O<sub>6</sub>RuSr<sub>2</sub>Ti [P4/mmm, tetragonal], (100) in-plane biaxial strain of -2.4% | r2SCAN | volume 12 Å³/atom